Formula; Symmetry; System; Functional; Remark; Upper limit of the stable charge-state range [e]; q_min (lowest stable charge state) [e]
MgZnO2; Pmc21; H on O's site, an ordered alloy, on the 2a site with 2 Mg + 2 Zn neighbours at a mean 1.98 Å; r2SCAN with HSE06 band edges; this method missed its lab check; 1; 0.00